Computed values

crystal, system, method, remark, result
a-InGaZnO4 at a low density of 4.75 g/cm³, "O atom (bonded to 3 In and 1 Ga; 2.96 Å from the defect) at an O vacancy (charge 0; the missing O was bonded to 3 In; nearest metals In at 1.8 Å, In at 1.9 Å, In at 2.3 Å, Ga at 3.2 Å and Zn at 3.6 Å)", HSE06 on r²SCAN geometries, such values missed their lab check; a learned potential made the glass, NQCC C_Q for ¹⁷O 1.05 MHz
amorphous In-Ga-Zn-O (In:Ga:Zn = 3:1:1), "O atom (bonded to 3 In and 1 Ga; 2.70 Å from the defect) at an O vacancy holding one H (charge +1; as H on metal; the missing O was bonded to 3 In; nearest metals In at 2.1 Å, In at 2.1 Å, In at 2.1 Å, Ga at 3.5 Å and In at 3.8 Å)", HSE06 on r²SCAN geometries, such values missed their lab check; a learned potential made the glass, NQCC C_Q for ¹⁷O 2.51 MHz
amorphous In-Ga-Zn-O (In:Ga:Zn = 1:3:2), "O atom (bonded to 2 Ga and 2 Zn; 3.46 Å from the defect) at an O vacancy holding one H (charge +1; as H on metal; the missing O was bonded to 2 In and 1 Ga; nearest metals Ga at 1.8 Å, In at 2.1 Å, In at 2.2 Å, Ga at 3.1 Å and Ga at 3.2 Å)", r2SCAN meta-GGA, such values missed their lab check; a learned potential made the glass, NQCC C_Q for ¹⁷O -2.09 MHz; quadrupolar asymmetry 0.31
amorphous In-Ga-Zn oxide (In:Ga:Zn = 10:1:1), "O atom (bonded to 4 In at 2.11 to 2.32 Å), defect-free, quenched sample 2", LAK on r²SCAN geometries, "such values missed their lab check; a learned potential made the glass; the sign means little, as η is near 1", NQCC C_Q for ¹⁷O 2.23 MHz